| formula | space group | case | method | remark | result |
|---|---|---|---|---|---|
| Ba2YMnS5 (barium yttrium manganese sulfide) | Cmc21, orthorhombic | - | r2SCAN | With all its spins parallel, the crystal lies 25 meV per spin above this order in r2SCAN+rVV10, which is far less than in the model. So its spins don't follow the model, and none of these values can be relied on | critical temperature for antiferromagnetic order 95 K; T_MFA 272 K; asymptotic Curie temperature -216 K; spin wave (SW) bandwidth W_SW 37 meV; spin-wave velocity along the fastest direction 21 km s⁻¹ |
| Sc5InGe2 (scandium indium germanide) | I4/mcm, tetragonal | - | r2SCAN | - | reflectivity (450 nm) 44 %; reflectivity (550 nm) 39 %; reflectivity (633 nm) 47 %; reflectivity (650 nm) 49 % |
| C11H12Cl2N2S2 | Fdd2, orthorhombic | - | r2SCAN+rVV10 | - | electron density-of-states effective mass 9.7 m₀; electron effective density of states (Nc) at 300 K 7.6e+20 cm⁻³; energy offset of the second conduction band from the first 0.00 eV; effective mass (holes) 7.3 m₀; hole density-of-states effective mass 7.7 m₀; hole effective density of states (Nv) at 300 K 5.3e+20 cm⁻³ |
| Ta-Ni-Rh compound Ta6NiRh5 | Immm, orthorhombic | - | r2SCAN | - | reflection dip wavelength λ_dip 690 nm; dip reflectance 55 % |
| RbKMgH4 (rubidium potassium magnesium hydride) | Cmcm, orthorhombic | - | r2SCAN | - | energy separation ΔE to the next valence band 0.00 eV |
| BaVO3(IO3) | P1 | - | r2SCAN | - | effective mass of holes at 7° to the a-axis 2.0 m₀; effective mass of holes at 8° to the ac-plane normal 5.6 m₀ |
| Li-Pb-Sn compound Li8PbSn2 | R-3m, rhombohedral | 119Sn Mössbauer parameters | r2SCAN | - | isomer shift at Sn nuclei (CaSnO3 or SnO2 standard) 1.95 mm/s; electric quadrupole splitting at the tin nucleus -0.55 mm/s; principal EFG component V_zz at the Sn site 6.62 ×10²¹ V/m²; EFG asymmetry parameter η at the Sn site 0.00 |
| Li4Ra3As4 (lithium radium arsenide) | Immm, orthorhombic | - | r2SCAN+rVV10 | - | electron m* (∥ b) 0.19 m₀; a-axis electron effective mass 0.52 m₀; effective electron mass in the c direction 12 m₀ |